DFT results

* rutile GeO2 [P42/mnm], Hg on Ge's site, charge -1, spin 1/2, about D2h symmetry, nucleus: O with 2 Ge at 1.83 to 1.85 Å and 1 Hg at 2.09 Å, 2.09 Å from the atom with the most spin, mean of 4 alike: DFT-HSE06 isotropic part of the ¹⁷O hyperfine tensor -60.4 MHz, ¹⁷O anisotropic HFCC A_aniso (A∥ = A_iso + 2A_aniso) -28.4 MHz, ¹⁷O CQ 8.69 MHz, quadrupole asymmetry parameter 0.29, spin-up minus spin-down electron count in the atom's Voronoi cell 0.162 electrons, l = 0 projected spin population in the atom's PAW sphere 0.008 electrons